RPBE//rev-vdW-DF2 run on surface step CHCHCCH(O)CH2CH2CCH* + O* → CHCHCCH(O)CH2CH2CC* + OH* on the (100) face of rhodium (remark: not checked against measurements) finished: reaction energy (each species adsorbed separately) = -0.19 eV
TASK run on a Ga dangling bond (backed by three N) near the interface of Si3N4 on GaN(1-100), 0.6 Å into the GaN from interface 1 (remark: one site in one model; the same calculation in HSE06 failed its lab check on Si and SiC) finished: transition level above valence band of GaN (+1/0) = 2.70 eV
PBE0-D3(BJ)/SMD//B3LYP-D4 run on Si-Ge bond-breaking step in wet etching of SiGe (modeled by the Si(GeH3)(OH)F-GeH3 cluster) by liquid water, 3 additional explicit water molecules, pure water, associative mechanism (remark: this method missed its lab check; ωB97M-V's barriers for Ge and SiGe are far above those from measured etch rates) finished: Gibbs energy barrier at 25 °C (largest rise from the reactants or any minimum reached first) = 66.0 kJ/mol, log10 of the Eyring rate per bond in s⁻¹ (25 °C, in pure water) = 1.2
HSE06-D3(BJ)//r2SCAN+rVV10 run on amorphous SiO2 with 4.1 OH per nm², reaction O-H* + O-Ga(NMe2)2* → (O)2Ga(NMe2)* + HNMe2 (later ligand exchange; following O-H* + Ga(NMe2)3 → O-Ga(NMe2)2* + HNMe2; the grafted Ga is bonded to one O and one OH of the surface), 1.45 nm² cell (remark: r2SCAN+rVV10 missed its lab check on barriers; one patch of a glass that a learned potential made; the starting surface has a lower form) finished: activation barrier (from the start of the path) = 0.02 eV, reverse barrier (from the adsorbed products) = 0.10 eV
RPBE at r2SCAN's lattice run on ferroelectric orthorhombic hafnia, complex formed by a Mg substitutional on Hf and a N substitutional on O, charge state +3, 3-fold coordinated O site, C1 symmetry finished: mean distance from N to 2 O neighbours (for the defect's N) = 1.282 Å
harmonic transition-state theory on rev-vdW-DF2 run on reaction Cu(hfac)2* → Cu(CF3C(O)CC(CF3)O)(hfac)* + H* on Al-terminated θ-CuAl2(001) precovered with 2.7 C2H5 per nm², 1.83 nm² cell, hfac: hexafluoroacetylacetonate (remark: this method missed its lab check on clean surfaces' barriers; the surface itself rearranges; a lower path, on which other bonds change too, may exist; may be too fast, as any rise to the separated fragments isn't counted; further bonds break past the saddle) finished: log10 of the reaction probability per collision from the gas (300 °C, if the layer doesn't block it) = 0.0
HSE06+D3(BJ) run on W_Hf near the a-HfO2/monolayer WS2 interface, 6-coordinated site (all O) in amorphous HfO2, 2.8 Å away from interface 1 (remark: one site in one model) finished: net spin moment (charge state 0) = 0.00 μB, length of the W atom's shortest bond, to O (charge state 0) = 1.775 Å, intrinsic atomic orbital (IAO) charge of the W atom (charge state 0) = 1.54 e
B3LYP-D4/C-PCM run on second transition state in the aqueous oxidation of the Si-Si bond of SiHF2-SiH3 (a cluster model of silicon) by H2O2 with F⁻, 3 further explicit waters, etchant at 1 mol/L, its parts already together, multistep oxidation; at this point: 3 H transfers finished: Si-Si distance (bond to the leaving group) = 2.359 Å, magnitude of the imaginary frequency = 602 cm-1
HISS run on Al vacancy near the pseudomorphic Al0.25Ga0.75N/GaN(0001) interface, in Al0.25Ga0.75N, 3.5 Å from interface 2 (GaN (000-1), N face, against Al0.25Ga0.75N), 4 N neighbours (remark: one site in one model; the defect moves or rebonds away from this site; a broken-symmetry spin state; the same calculation in HSE06 missed its lab check) finished: effective correlation energy U (charge +2) = -1.16 eV, effective correlation energy U (charge +1) = 1.07 eV
rev-vdW-DF2//r2SCAN+rVV10 run on amorphous Ta2O5 with 4.7 OH per nm², etch step *Ta + *OH + HBr(g) → *Ta-Br + H2O(g) (HBr turning OH into H2O), at a site with one Ta that starts bonded to O at 1.86, O at 1.90, O at 1.93, O at 1.97, O at 2.16 and O at 2.17 Å, 1.27 nm² cell (remark: not checked against measurements; a barrierless path may exist; a higher saddle may lie on the way; one patch of a glass that a learned potential made; the saddle covers only a later part of the step; the saddle covers only part of the step; the surface is metastable, as it has a lower form) finished: reverse barrier (from the adsorbed products) = 0.13 eV
DFT (PBEsol) run on Si(111) slab with H atoms on the remaining surface sites, band of the symmetric Si-H stretch of SiH2 bonded to Cl and Si (one mode per cell) at the reacting site after the step SiH2Cl2(g) → SiH2Cl* + Cl* (at two neighbouring top atoms (bare Si and bare Si)), lateral cell size 1.2 nm² (remark: not checked against measurements; the product may have lower forms) finished: infrared intensity (per cell, field normal to the surface) = 4.4 km/mol
PBEsol ΔSCF on r2SCAN geometries run on Pt(111)/monoclinic HfO2(010)/Pt(111) stack, O atom (bonded to 3 Hf at 2.02 to 2.22 Å; 2.6 Å from the defect's centre; 3.7 Å into the monoclinic HfO2(010) from the electrode's outer plane) at interstitial O (1.9 Å into the monoclinic HfO2(010) from the electrode's outer plane) in a stack (remark: atoms' shifts narrowly missed their lab check; one small model of the interface) finished: core-level O 1s binding-energy shift (relative to the same atom without the defect) = -0.29 eV, initial-state part of the O 1s shift (relative to the same atom without the defect) = -0.34 eV, final-state (screening) part of the O 1s shift (relative to the same atom without the defect) = 0.05 eV
PBE0-D3(BJ)/SMD//B3LYP-D4 run on aqueous oxidation of the Si-Si bond of SiH-Si at a corner of a ten-atom cage cut from silicon and capped with H, as on a (111) face (a cluster model of silicon) by H2O2 with F⁻, multi-step oxidation pathway, 3 extra explicit waters, 1 mol L⁻¹ pre-associated etchant (remark: this method missed its lab check) finished: Gibbs energy barrier at 25 °C (largest rise from the reactants or any minimum reached first) = 94.5 kJ/mol, log10 of the Eyring rate per bond in s⁻¹ (25 °C, 1 mol/L of preassociated etchant) = -3.8
HSE06 hybrid DFT run on interstitial silver near the interface between amorphous HfO2 and the underlying amorphous InGaZn4O7, a-InGaZn4O7, 3.7 Å from interface 2, bonding 4 O (charge +5) / 3 O + 3 Zn (charge +1) (remark: one site in one model; a metastable level; the glass itself may hold the carrier; includes a wider rearrangement of the stack; involves a charge at which the stack's own anions bond to each other; the defect moves or rebonds away from this site; not converged with the cell's size; its depth differs with its charge) finished: transition level above valence band of amorphous InGaZn4O7 (+5/+4) = 0.88 eV, transition level below conduction band of amorphous InGaZn4O7 (+5/+4) = 1.59 eV, transition level above valence band of amorphous HfO2 (+5/+4) = 0.91 eV, transition level below conduction band of amorphous HfO2 (+5/+4) = 4.64 eV
r2SCAN meta-GGA run on amorphous In-Ga-Zn oxide (In:Ga:Zn = 2:1:2), O atom (bonded to 2 In and 1 Ga; 2.77 Å from the defect) at interstitial H (charge +1; as a hydroxyl; nearest metals In at 2.6 Å, Zn at 2.7 Å, In at 2.7 Å, Ga at 2.7 Å and In at 3.0 Å) (remark: not checked against measurements; a learned potential made the glass; without the cell's charged background, about 0.2 eV higher per unit of positive charge; with the core hole its sign may differ) finished: initial-state O 1s binding-energy shift (relative to its element's mean in the defect-free film) = -0.16 eV, initial-state O 1s binding-energy shift (relative to the same atom without the defect) = 0.09 eV
r2SCAN+rVV10 on r2SCAN geometries run on Ir_i in amorphous Zr2Al2O7, +1 charge state, Fermi level at the middle of the gap, averaged over supercells using the most stable site in each (remark: not checked against measurements; a learned potential made the glass) finished: solution energy (against bulk Ir) = 2.84 eV, solution energy (against a free Ir atom) = -4.73 eV